formula & space group & system & theory & remark & result \\
\hline
Nb$_4$N$_3$ & I4/mmm & W$_{\mathrm{Nb}}$ defect, the lowest of the inequivalent sites & optB86b-vdW on r²SCAN geometries & not checked against measurements & W impurity formation energy, referenced to bulk W and bulk Nb 1.33 eV \\
Tl atom inserted into amorphous Si$_3$N$_4$ & - & charge +1, Fermi level at mid-gap, mean over cells' lowest sites & r²SCAN+rVV10 on r²SCAN geometries & not checked against measurements; a learned potential made the glass; the guest binds to a flaw of the glass in some cells; the glass settled further in some cells & heat of solution relative to bulk Tl 1.28 eV; solution energy relative to a free Tl atom -1.07 eV \\
organosilicate glass (SiCOH) with 25% of its bridges as Si-CH$_2$-Si (Si$_{32}$C$_{16}$O$_{48}$H$_{32}$ model) & - & one H2O molecule, at one cell's lowest site, centred 2.19 Å from the nearest atom of the undisturbed glass, closest contact H to O 1.96 Å & r²SCAN+rVV10 & not checked against measurements; the glass is a bond-switching model & solution energy (relative to the free gas, negative if bound) -0.53 eV; ZPE term in the dissolution energy 0.09 eV \\
hydrogen-free a-SiOC containing 9 at.% carbon (Si$_{42}$C$_{10}$O$_{64}$ cell) & - & one He atom, at one cell's lowest site, centred 2.97 Å from the nearest atom of the undisturbed glass, closest contacts He to O 2.98 Å and He to O 2.98 Å & r²SCAN on r²SCAN+rVV10 geometries & not checked against measurements; the glass is a bond-switching model & solution energy (relative to the free gas, negative if bound) 0.00 eV \\